1. SiFN(CH3)2* on Si/Ti-terminated Ti5Si3(0001): rev-vdW-DF2 (remark: the program warned about an electronic state) shortest bond from adsorbate N to surface Ti 2.27 Å, shortest bond from adsorbate Si to surface Ti 2.44 Å, shortest bond from adsorbate F to surface Ti 2.15 Å, longest C-N bond length within the adsorbate 1.49 Å, N-Si bond length within the adsorbate 1.83 Å, Si-F bond length within the adsorbate 1.76 Å
2. ZrCp(NMe2)3 adsorbed on bare TiN(111), ending in Ti, coverage 0.68 per nm², intact: r2SCAN+rVV10 (remark: the slab's magnetism is unchecked; the slab's magnetism is probably much exaggerated; at best metastable, as a reacted form is lower in r2SCAN+rVV10) shortest bond from adsorbate N to surface Ti 2.19 Å, shortest bond from adsorbate H to surface Ti 2.14 Å, largest change in Zr-N bond length on adsorption 0.246 Å, largest change in Zr-C bond length on adsorption 0.101 Å, largest change in C-H bond length on adsorption 0.027 Å